First-principles data

Compound & Space group & Functional & Electronic density of states near the Fermi level (within about 0.4 eV) [states/eV per atom] \\
\hline
La2AuCu4Si3 & C222 & vdW-DF3-opt2 & 0.430 \\